[LDA] CuInP2S6 (monolayer, structure type CuInP2S6), +4% in-plane biaxial strain, coherent polarization reversal, lattice parameters held fixed (remark: not checked against measurements): switching barrier = 259.19 meV per 10-atom cell